IGZO (P2/m), Sn–vacancy defect pair (Sn(Ga)–Vac(Zn)), Ga and Zn ordered in rows, charge 0, spin 1/2, about C1 symmetry, nucleus: Sn with 5 O at 1.95 to 2.05 Å, part of the defect, 4.84 Å from the atom with the most spin
functional: PBEsol on HSE06 geometries
remark: this charge is never the stable one
atomic spin population (Voronoi partitioning): 0.000 electrons

OH-terminated α-quartz SiO₂(0001) with 9.7 OH nm⁻² as geminal silanols, C atom (bonded to 2 H, C and Al; one of 3 alike) of intact adsorbed AlEt3, surface coverage 0.70 nm⁻²
functional: r2SCAN+rVV10
bond distance R(C–H): 1.10 Å
C–C bond length: 1.54 Å
bond distance R(C–Al): 1.99 Å
Δz above the uppermost heavy atom of the adsorbate-free surface: 2.0 Å